Computed values

ωB97M-V//ωB97X-D3(BJ) predicts that gaseous WCl5(NCMe)⁻ (anion of: (acetonitrile)pentachlorotungsten) has a ground-state 2S + 1 value of 3.

rev-vdW-DF2 predicts that O$_{2}$ on a NiSi(010) surface terminated by both Ni and Si atoms (indexed with b < a < c) (remark: this method missed its lab check on binding energies; some starts fell apart, so it may be short-lived) has a Gibbs free energy change on adsorption (harmonic) at 200 °C and 10 Pa of -2.08 eV, a Gibbs free energy change on adsorption (harmonic) at 300 °C and 10 Pa of -1.83 eV and a Gibbs free energy change on adsorption (harmonic) at 400 °C and 10 Pa of -1.59 eV.

HSE06 on r2SCAN+rVV10 geometries gives an unsupported (112) thin film of I41/amd anatase TiO$_{2}$ with a thickness of 2 metal-atom layers (bare) (remark: not checked against measurements; the film left that phase as it relaxed, and what it became depends on the search; these methods wrongly put other TiO2 phases below rutile) an energy difference ΔE relative to the bulk tetragonal rutile (P42/mnm) phase of 469.0 meV per cation.

rev-vdW-DF2 gives the reaction Al(Cp)* → Al* + (Cp)* on Al/Ni-terminated NiAl(110) a transition-state Al–C bond length for the bond being broken of 3.32 Å, an abs(ν$_{imag}$) at the TS, rigid slab of 80 cm-1, a q$_{ads}$(TS), net Bader charge of 0.17 e and a ZPE(TS) − ZPE(reactant state) of -0.09 eV.